Computed values

[r²SCAN+rVV10 shifted to the HSE06 gap] C7H6CuMo2N4O7 in P-1, No. 2: photon energy hν at the 1 per micron onset of direct absorption = 3.20 eV, theoretical absorption onset energy minus bandgap = 0.22 eV, photon energy hν at the 10 per micron onset of direct absorption = 3.22 eV, direct optical absorption coefficient α at λ = 589 nm = 0.00 per μm, ideal solar cell efficiency for a 0.5 μm thick absorber with direct absorption only = 2.0 %
[r²SCAN shifted to the HSE06 gap] KLaF4 in Pnma: photon energy hν at the 1 per micron onset of direct absorption = 9.43 eV, theoretical absorption onset energy minus bandgap = 0.07 eV, photon energy hν at the 10 per micron onset of direct absorption = 9.59 eV, direct optical absorption coefficient α at λ = 589 nm = 0.00 per μm, ideal solar cell efficiency for a 0.5 μm thick absorber with direct absorption only = 0.0 %
[r²SCAN+rVV10 shifted to the HSE06 gap] C4H7GaO8 in Ibam, No. 72: photon energy hν at the 1 per micron onset of direct absorption = 6.52 eV, theoretical absorption onset energy minus bandgap = 0.08 eV, photon energy hν at the 10 per micron onset of direct absorption = 7.46 eV, direct optical absorption coefficient α at λ = 589 nm = 0.00 per μm, ideal solar cell efficiency for a 0.5 μm thick absorber with direct absorption only = 0.0 %
[r²SCAN+rVV10 shifted to the HSE06 gap] RbGdBeSe3 in Cmcm, No. 63: photon energy hν at the 1 per micron onset of direct absorption = 3.08 eV, theoretical absorption onset energy minus bandgap = 0.16 eV, photon energy hν at the 10 per micron onset of direct absorption = 3.46 eV, direct optical absorption coefficient α at λ = 589 nm = 0.00 per μm, ideal solar cell efficiency for a 0.5 μm thick absorber with direct absorption only = 3.5 %
[r²SCAN shifted to the HSE06 gap] Rb2AsF5 in Cmcm, No. 63: photon energy hν at the 1 per micron onset of direct absorption = 6.74 eV, theoretical absorption onset energy minus bandgap = 0.11 eV, photon energy hν at the 10 per micron onset of direct absorption = 6.82 eV, direct optical absorption coefficient α at λ = 589 nm = 0.00 per μm, ideal solar cell efficiency for a 0.5 μm thick absorber with direct absorption only = 0.0 %
[r²SCAN+U shifted to the HSE06 gap] Sr3FeScO6 in R-3c, No. 167: photon energy hν at the 1 per micron onset of direct absorption = 3.70 eV, theoretical absorption onset energy minus bandgap = 0.28 eV, photon energy hν at the 10 per micron onset of direct absorption = 4.30 eV, direct optical absorption coefficient α at λ = 589 nm = 0.00 per μm, ideal solar cell efficiency for a 0.5 μm thick absorber with direct absorption only = 0.8 %
[r²SCAN+rVV10 shifted to the HSE06 gap] C12H19Ga in P-1: photon energy hν at the 1 per micron onset of direct absorption = 4.74 eV, theoretical absorption onset energy minus bandgap = 0.07 eV, photon energy hν at the 10 per micron onset of direct absorption = 4.99 eV, direct optical absorption coefficient α at λ = 589 nm = 0.00 per μm, ideal solar cell efficiency for a 0.5 μm thick absorber with direct absorption only = 0.0 %
[r²SCAN+rVV10 shifted to the HSE06 gap] C12H9O3PSe in R3c, No. 161: photon energy hν at the 1 per micron onset of direct absorption = 4.19 eV, theoretical absorption onset energy minus bandgap = 0.03 eV, photon energy hν at the 10 per micron onset of direct absorption = 4.28 eV, direct optical absorption coefficient α at λ = 589 nm = 0.00 per μm, ideal solar cell efficiency for a 0.5 μm thick absorber with direct absorption only = 0.0 %
[r²SCAN+U shifted to the HSE06 gap] Na3Mo(PO4)2 in P-3m1, No. 164: photon energy hν at the 1 per micron onset of direct absorption = 4.03 eV, theoretical absorption onset energy minus bandgap = 0.47 eV, photon energy hν at the 10 per micron onset of direct absorption = 4.19 eV, direct optical absorption coefficient α at λ = 589 nm = 0.00 per μm, ideal solar cell efficiency for a 0.5 μm thick absorber with direct absorption only = 0.1 %
[r²SCAN+rVV10 shifted to the HSE06 gap] Pb(IO3)2 in Pbcn, No. 60: photon energy hν at the 1 per micron onset of direct absorption = 4.11 eV, theoretical absorption onset energy minus bandgap = 0.32 eV, photon energy hν at the 10 per micron onset of direct absorption = 4.54 eV, direct optical absorption coefficient α at λ = 589 nm = 0.00 per μm, ideal solar cell efficiency for a 0.5 μm thick absorber with direct absorption only = 0.0 %
[r²SCAN+rVV10 shifted to the HSE06 gap] LiAuBr2 in R-3m, No. 166: photon energy hν at the 1 per micron onset of direct absorption = 4.32 eV, theoretical absorption onset energy minus bandgap = 0.69 eV, photon energy hν at the 10 per micron onset of direct absorption = 4.88 eV, direct optical absorption coefficient α at λ = 589 nm = 0.00 per μm, ideal solar cell efficiency for a 0.5 μm thick absorber with direct absorption only = 0.0 %
[r²SCAN shifted to the HSE06 gap] Na2Ba4W2O11 in Amm2: photon energy hν at the 1 per micron onset of direct absorption = 4.99 eV, theoretical absorption onset energy minus bandgap = 0.14 eV, photon energy hν at the 10 per micron onset of direct absorption = 5.22 eV, direct optical absorption coefficient α at λ = 589 nm = 0.00 per μm, ideal solar cell efficiency for a 0.5 μm thick absorber with direct absorption only = 0.0 %